near-interface Si dangling bond backed by three C, SiO₂ on the polar faces of 4H-SiC, model 3, 0.6 Å into the 4H-SiC from interface 1, the Si face, (0001), of 4H-SiC against SiO2, total charge +1, reaction: Si-H + H in a bond of the channel → bare Si + H2
functional: r2SCAN + transition-state theory with a kT/h prefactor
remark: one path at one site in one model; the same calculation in HSE06 missed its lab check
lg(k_f/s⁻¹), ZPE-corrected, at 125 °C: -0.2
lg(k_f/s⁻¹), ZPE-corrected, at 400 °C: 5.4
log10(k_reverse [s⁻¹]) at 125 °C, incl. ZPE: -0.6
log10(k_reverse [s⁻¹]) at 400 °C, incl. ZPE: 5.1

an O dangling bond (backed by one Si) near the interface of SiO2 on Si(001) (model 2), 3.4 Å into the amorphous SiO2 from interface 2, total charge 0, reaction: O-H → bare O + H in a nearby bond
functional: RPBE + transition-state theory with a kT/h prefactor
remark: one path at one site in one model; an end point may not be fully relaxed; not checked against measurements
lg(k_f/s⁻¹), ZPE-corrected, at 125 °C: -30.3
lg(k_f/s⁻¹), ZPE-corrected, at 400 °C: -12.4
log10(k_reverse [s⁻¹]) at 125 °C, incl. ZPE: 7.3
log10(k_reverse [s⁻¹]) at 400 °C, incl. ZPE: 9.8

a Si dangling bond (backed by two Si and one O) near the interface of HfO2/SiO2 on Si(001), 0.5 Å into the Si from interface 4, the lower (001) face of Si against SiO2, total charge 0, reaction: Si• + H2 → Si-H + H
functional: r2SCAN+rVV10 + transition-state theory with a kT/h prefactor
remark: one path at one site in one model; the released atom ends up bonded, not free; the same calculation in HSE06 missed its lab check
lg(k_f/s⁻¹), ZPE-corrected, at 125 °C: 1.9
lg(k_f/s⁻¹), ZPE-corrected, at 400 °C: 6.6

O vacancy near the interface of SiO₂ on Si₀.₇₅Ge₀.₂₅(001) strained to Si, 2.0 Å into the amorphous SiO2 from interface 1, total charge 0, reaction: Si-Si + H2 → Si-H + H-Si
functional: r2SCAN+rVV10 + transition-state theory with a kT/h prefactor
remark: one path at one site in one model; may include a change elsewhere in the stack; the reactants have a lower arrangement; not checked against measurements
lg(k_f/s⁻¹), ZPE-corrected, at 125 °C: -9.7
lg(k_f/s⁻¹), ZPE-corrected, at 400 °C: -0.3

regular network Zn-O bond near the interface of a-InGaZnO₄ with an a-SiO₂ overlayer, 0.6 Å into the amorphous SiO2 from interface 1, total charge 0, reaction: Zn-O + HCl → Zn-Cl + H-O
functional: r2SCAN + transition-state theory with a kT/h prefactor
remark: one path at one site in one model; not checked against measurements
lg(k_f/s⁻¹), ZPE-corrected, at 125 °C: -20.3
lg(k_f/s⁻¹), ZPE-corrected, at 400 °C: -6.5
log10(k_reverse [s⁻¹]) at 125 °C, incl. ZPE: 8.8
log10(k_reverse [s⁻¹]) at 400 °C, incl. ZPE: 10.7

Si dangling bond back-bonded to one Ge, one O and one Si near the interface of HfO₂/SiO₂ on Si₀.₇₅Ge₀.₂₅(001) pseudomorphically strained to Si, 0.6 Å into the Si0.75Ge0.25 from interface 1, the upper (001) face of Si0.75Ge0.25 against SiO2, total charge 0, reaction: among the atoms of Si-Cl + H2O, a step that breaks Si-Cl and O-H and forms Si-O, Hf-Cl and O-H
functional: r2SCAN + transition-state theory with a kT/h prefactor
remark: one path at one site in one model; a more direct path may be much lower; not checked against measurements
lg(k_f/s⁻¹), ZPE-corrected, at 125 °C: -10.9
lg(k_f/s⁻¹), ZPE-corrected, at 400 °C: -1.0
log10(k_reverse [s⁻¹]) at 125 °C, incl. ZPE: -36.9
log10(k_reverse [s⁻¹]) at 400 °C, incl. ZPE: -16.3

dangling bond on an N atom bonded to three Ga, near Si₃N₄/polar-GaN interfaces, 0.9 Å into the GaN from interface 2, the N face, (000-1), of GaN against Si3N4, total charge 0, reaction: N-H → bare N + H on a nearby anion
functional: RPBE + transition-state theory with a kT/h prefactor
remark: one path at one site in one model; not checked against measurements
lg(k_f/s⁻¹), ZPE-corrected, at 125 °C: 10.5
lg(k_f/s⁻¹), ZPE-corrected, at 400 °C: 11.7

regular Hf-O bond near the interface of monoclinic HfO2(001) on amorphous SiO2, 0.3 Å into the monoclinic HfO2 from interface 1, total charge 0, reaction: Hf-O + NH3 → Hf-NH2 + H-O
functional: RPBE + transition-state theory with a kT/h prefactor
remark: one path at one site in one model; not checked against measurements
lg(k_f/s⁻¹), ZPE-corrected, at 125 °C: -12.2
lg(k_f/s⁻¹), ZPE-corrected, at 400 °C: -1.7
log10(k_reverse [s⁻¹]) at 125 °C, incl. ZPE: 4.5
log10(k_reverse [s⁻¹]) at 400 °C, incl. ZPE: 8.2

O-vacancy defect near the interface of an amorphous HfO₂ film on amorphous Al₂O₃, 0.9 Å into the amorphous Al2O3 from interface 1, total charge 0, reaction: the O vacancy + H2 → 2 H on its cations
functional: HISS + transition-state theory with a kT/h prefactor
remark: one path at one site in one model; not checked against measurements
lg(k_f/s⁻¹), ZPE-corrected, at 125 °C: 10.6
lg(k_f/s⁻¹), ZPE-corrected, at 400 °C: 11.8

a Ge dangling bond (backed by two O and one Ge) near the interface of GeO2 on Ge(001) (model 2), 1.1 Å into the amorphous GeO2 from interface 1, total charge +1, reaction: Ge-H + H on an anion → bare Ge + H2
functional: r2SCAN + transition-state theory with a kT/h prefactor
remark: one path at one site in one model; the bonds that change differ from those named; not checked against measurements
lg(k_f/s⁻¹), ZPE-corrected, at 125 °C: -3.4
lg(k_f/s⁻¹), ZPE-corrected, at 400 °C: 3.5
log10(k_reverse [s⁻¹]) at 125 °C, incl. ZPE: 6.4
log10(k_reverse [s⁻¹]) at 400 °C, incl. ZPE: 9.3

regular Si-N bond near the interface of Si2N2O on Si(001), 2.2 Å into the amorphous Si2N2O from interface 1, total charge 0, reaction: Si-N + HF → Si-F + H-N
functional: r2SCAN+rVV10 + transition-state theory with a kT/h prefactor
remark: one path at one site in one model; the bonds that change differ from those named; may include a change elsewhere in the stack; more than one step, with one saddle converged; not checked against measurements
lg(k_f/s⁻¹), ZPE-corrected, at 125 °C: 6.5
lg(k_f/s⁻¹), ZPE-corrected, at 400 °C: 9.4
log10(k_reverse [s⁻¹]) at 125 °C, incl. ZPE: -16.4
log10(k_reverse [s⁻¹]) at 400 °C, incl. ZPE: -4.2